Computed values

crystal, case, theory, remark, result
NH2 adsorbed on Rh(111) precovered with 7.9 NH per nm², 1.01 nm² cell, RPBE//rev-vdW-DF2, "the same calculation in rev-vdW-DF2 missed its lab check on clean surfaces; the layer rearranges into a higher form than its reference, and a lower one may exist", ΔE_f [NH3(g)/H2(g) reference] 1.31 eV; change in adsorption energy relative to the clean surface (positive = weaker binding) 1.23 eV
RuO(EtCp) adsorbed on Ru(10-11), -, RPBE//rev-vdW-DF2, the same calculation in rev-vdW-DF2 missed its lab check, "formation energy (reference phases: Ru(s), CH4(g), H2O(g), H2(g)) 7.40 eV"
cyclo[CCCHCH(O)CHCH] adsorbed on Mo(110), -, optB88-vdW//rev-vdW-DF2, "the same calculation in rev-vdW-DF2 missed its lab check; some starts fell apart, so it may be short-lived", "formation energy E_f with respect to gaseous H2O, CH4 and H2 4.85 eV"
Al(CH3CH(CH2)CH3)I bound to the Al termination of Al3Ta(110), -, RPBE//rev-vdW-DF2, the same calculation in rev-vdW-DF2 missed its lab check, "formation energy (reference phases: Al(s), CH4(g), HI(g), H2(g)) 1.75 eV"
CNH/TaSi2(10-12) (Si-terminated), -, r2SCAN+rVV10//rev-vdW-DF2, the same calculation in rev-vdW-DF2 missed its lab check, "formation energy E_f with respect to gaseous CH4, NH3 and H2 1.48 eV"
intact O2 molecule in the interstitial space of amorphous In–Ga–Zn oxide (In/Ga/Zn = 1/2/1), "at a site beside a void where it rests at charge 0 as a triplet O2 molecule, with O bonded to no metal, and O bonded to no metal, Fermi level at the conduction band minimum, against O2 gas", HSE06 (relaxed in HSE06), "a learned potential made the glass; not checked against measurements, and a related check on crystals missed; without dispersion; one site in one model", formation energy in charge state 0 0.55 eV; formation energy in charge state -1 -0.03 eV; formation energy in charge state -2 -0.28 eV
F_i in amorphous InGaZnO4 generated with a cooling rate of 3 K/ps, "mean over sites, Fermi level at the conduction band minimum, against ½F2", r²SCAN, a learned potential made the glass; not checked against measurements, formation energy in charge state -1 -3.04 eV
PO adsorbate on Ir(111), -, rev-vdW-DF2, this method missed its lab check, "formation energy E_f with respect to gaseous H2O, PH3 and H2 -2.22 eV"
cyclo[CH(SiI)CHCHCHCH] adsorbed on Si-terminated C54-TiSi2(111), -, optB88-vdW//rev-vdW-DF2, "the same calculation in rev-vdW-DF2 missed its lab check; some starts fell apart, so it may be short-lived", "E_form using HI, SiH4, CH4 and H2 gases as references 4.33 eV"
CHNH2* on the Mo/N-terminated β-Mo2N(001) surface, -, optB88-vdW//rev-vdW-DF2, the same calculation in rev-vdW-DF2 missed its lab check, "formation energy E_f with respect to gaseous CH4, NH3 and H2 0.50 eV"
near-interface O vacancy in the nitrided SiO2/4H-SiC system on the polar (0001) and (000-1) faces, "5.4 Å into the amorphous SiO2 from interface 2, the C face, (000-1), of 4H-SiC against nitrided SiO2, at a site bonded to 2 Si, Fermi level at the VBM of 4H-SiC, against O2 molecules", HISS, one site in one model; not checked against measurements, defect formation energy in charge state 0 6.32 eV
SiHOH(ads) on the mixed Mo–Si termination of tetragonal MoSi2(110), -, RPBE//rev-vdW-DF2, the same calculation in rev-vdW-DF2 missed its lab check, "formation energy E_f with respect to gaseous H2O, SiH4 and H2 -1.13 eV"